Simulation summary

With r²SCAN+SOC, we obtain for n-type carriers in Pt-In compound Pt3In7 (Im-3m) (remark: The undoped crystal's own electrons and holes change the coefficient by 10 μV/K or more up to 10²¹ per cm³ at 300 K, up to 10²¹ at 600 K and up to 10²¹ at 900 K, and the second set's often at heavier doping and lower temperature too. Those values, of which some even have their sign reversed, hang on the overlap, and on giving electrons and holes the same relaxation time. HSE06 gives these bands no gap) a thermoelectric power at 600 K and a carrier density of 1e+18 cm⁻³ of -2 μV/K, a thermoelectric power at 600 K and a carrier density of 1e+19 cm⁻³ of -2 μV/K, a thermoelectric power at 600 K and a carrier density of 1e+20 cm⁻³ of -1 μV/K and a thermoelectric power at 600 K and a carrier density of 1e+21 cm⁻³ of 2 μV/K.

With HSE06+SOC, we obtain for n-type carriers in mercury beryllium selenide Hg4BeSe5 (I-4) a thermoelectric power at 600 K and a carrier density of 1e+18 cm⁻³ of -232 μV/K and a thermoelectric power at 600 K and a carrier density of 1e+19 cm⁻³ of -92 μV/K.

Calculations on positive charge carriers (holes) in rubidium chromium oxide Rb2Cr2O7 (C2/c) with HSE06+SOC (remark: The holes are so heavy that they may hop rather than move in bands, which the calculation assumes) yield a thermoelectric power at 600 K and a carrier density of 1e+18 cm⁻³ of 838 μV/K, a thermoelectric power at 600 K and a carrier density of 1e+19 cm⁻³ of 640 μV/K, a thermoelectric power at 600 K and a carrier density of 1e+20 cm⁻³ of 441 μV/K and a thermoelectric power at 600 K and a carrier density of 1e+21 cm⁻³ of 243 μV/K.

Calculations on holes in C16H11Cl4CsO6 (P-1) with r²SCAN+SOC (remark: The holes are so heavy that they may hop rather than move in bands, which the calculation assumes) yield a thermoelectric power at 600 K and a carrier density of 1e+18 cm⁻³ of 750 μV/K, a thermoelectric power at 600 K and a carrier density of 1e+19 cm⁻³ of 552 μV/K, a thermoelectric power at 600 K and a carrier density of 1e+20 cm⁻³ of 353 μV/K and a thermoelectric power at 600 K and a carrier density of 1e+21 cm⁻³ of 145 μV/K.

Calculations on positive charge carriers (holes) in CaGaO4B (Ccc2) with r²SCAN+SOC (remark: The holes are so heavy that they may hop rather than move in bands, which the calculation assumes) yield a thermoelectric power at 600 K and a carrier density of 1e+18 cm⁻³ of 870 μV/K, a thermoelectric power at 600 K and a carrier density of 1e+19 cm⁻³ of 671 μV/K, a thermoelectric power at 600 K and a carrier density of 1e+20 cm⁻³ of 473 μV/K and a thermoelectric power at 600 K and a carrier density of 1e+21 cm⁻³ of 273 μV/K.

Calculations on electrons in YAgF4 (P4/mmm) with r²SCAN+SOC yield a thermoelectric power at 600 K and a carrier density of 1e+18 cm⁻³ of -513 μV/K, a thermoelectric power at 600 K and a carrier density of 1e+19 cm⁻³ of -317 μV/K and a thermoelectric power at 600 K and a carrier density of 1e+20 cm⁻³ of -138 μV/K.

With HSE06+SOC, we obtain for n-type carriers in layered perovskite Ti3La2Li2O10 a thermoelectric power at 600 K and a carrier density of 1e+18 cm⁻³ of -532 μV/K, a thermoelectric power at 600 K and a carrier density of 1e+19 cm⁻³ of -334 μV/K, a thermoelectric power at 600 K and a carrier density of 1e+20 cm⁻³ of -139 μV/K and a thermoelectric power at 600 K and a carrier density of 1e+21 cm⁻³ of -55 μV/K.

Calculations on n-type carriers in CdAg2SiTeSe3 (Cm) with HSE06+SOC yield a thermoelectric power at 600 K and a carrier density of 1e+18 cm⁻³ of -333 μV/K, a thermoelectric power at 600 K and a carrier density of 1e+19 cm⁻³ of -153 μV/K and a thermoelectric power at 600 K and a carrier density of 1e+20 cm⁻³ of -51 μV/K.

With HSE06, we obtain for holes in PrAgPb (P63mc) a thermoelectric power at 600 K and a carrier density of 1e+18 cm⁻³ of -25 μV/K, a thermoelectric power at 600 K and a carrier density of 1e+19 cm⁻³ of -25 μV/K, a thermoelectric power at 600 K and a carrier density of 1e+20 cm⁻³ of -20 μV/K and a thermoelectric power at 600 K and a carrier density of 1e+21 cm⁻³ of 19 μV/K.

Calculations on electrons in BiMgO(AsO4) (P-1) with HSE06+SOC yield a thermoelectric power at 600 K and a carrier density of 1e+18 cm⁻³ of -712 μV/K, a thermoelectric power at 600 K and a carrier density of 1e+19 cm⁻³ of -514 μV/K, a thermoelectric power at 600 K and a carrier density of 1e+20 cm⁻³ of -318 μV/K and a thermoelectric power at 600 K and a carrier density of 1e+21 cm⁻³ of -131 μV/K.

With HSE06+SOC, we obtain for holes in GeSi3O8 (P3221) (remark: The holes are so heavy that they may hop rather than move in bands, which the calculation assumes) a thermoelectric power at 600 K and a carrier density of 1e+18 cm⁻³ of 849 μV/K, a thermoelectric power at 600 K and a carrier density of 1e+19 cm⁻³ of 651 μV/K, a thermoelectric power at 600 K and a carrier density of 1e+20 cm⁻³ of 452 μV/K and a thermoelectric power at 600 K and a carrier density of 1e+21 cm⁻³ of 256 μV/K.

Calculations on electrons in Li4Pt3Si (R32) with HSE06+SOC yield a thermoelectric power at 600 K and a carrier density of 1e+18 cm⁻³ of 3 μV/K, a thermoelectric power at 600 K and a carrier density of 1e+19 cm⁻³ of 3 μV/K, a thermoelectric power at 600 K and a carrier density of 1e+20 cm⁻³ of 3 μV/K and a thermoelectric power at 600 K and a carrier density of 1e+21 cm⁻³ of 3 μV/K.

With r²SCAN+SOC, we obtain for electrons in Ba2WS5 (I4mm) (remark: The undoped crystal's own electrons and holes change the coefficient by 10 μV/K or more up to 10¹⁸ per cm³ at 600 K and up to 10¹⁹ at 900 K, and the second set's often at heavier doping and lower temperature too. Those values hang on the gap, and on giving electrons and holes the same relaxation time. r2SCAN usually makes a gap too narrow. HSE06 gives these bands a gap of 1.20 eV) a thermoelectric power at 600 K and a carrier density of 1e+18 cm⁻³ of -566 μV/K, a thermoelectric power at 600 K and a carrier density of 1e+19 cm⁻³ of -396 μV/K, a thermoelectric power at 600 K and a carrier density of 1e+20 cm⁻³ of -208 μV/K and a thermoelectric power at 600 K and a carrier density of 1e+21 cm⁻³ of -72 μV/K.

With r²SCAN+SOC, we obtain for positive charge carriers (holes) in LaSi3N5 (P2_12_12_1) a thermoelectric power at 600 K and a carrier density of 1e+18 cm⁻³ of 749 μV/K, a thermoelectric power at 600 K and a carrier density of 1e+19 cm⁻³ of 551 μV/K, a thermoelectric power at 600 K and a carrier density of 1e+20 cm⁻³ of 354 μV/K and a thermoelectric power at 600 K and a carrier density of 1e+21 cm⁻³ of 165 μV/K.

With r²SCAN+SOC, we obtain for n-type carriers in emplectite CuBiS2 (remark: The undoped crystal's own electrons and holes change the coefficient by 10 μV/K or more up to 10¹⁸ per cm³ at 600 K and up to 10²⁰ at 900 K, and the second set's often at heavier doping and lower temperature too. Those values hang on the gap, and on giving electrons and holes the same relaxation time. r2SCAN usually makes a gap too narrow. HSE06 gives these bands a gap of 1.07 eV) a thermoelectric power at 600 K and a carrier density of 1e+18 cm⁻³ of -437 μV/K, a thermoelectric power at 600 K and a carrier density of 1e+19 cm⁻³ of -489 μV/K, a thermoelectric power at 600 K and a carrier density of 1e+20 cm⁻³ of -307 μV/K and a thermoelectric power at 600 K and a carrier density of 1e+21 cm⁻³ of -140 μV/K.

Calculations on positive charge carriers (holes) in barium tin fluoride BaSnF6 (R-3) with HSE06+SOC (remark: The holes are so heavy that they may hop rather than move in bands, which the calculation assumes) yield a thermoelectric power at 600 K and a carrier density of 1e+18 cm⁻³ of 939 μV/K, a thermoelectric power at 600 K and a carrier density of 1e+19 cm⁻³ of 741 μV/K, a thermoelectric power at 600 K and a carrier density of 1e+20 cm⁻³ of 542 μV/K and a thermoelectric power at 600 K and a carrier density of 1e+21 cm⁻³ of 343 μV/K.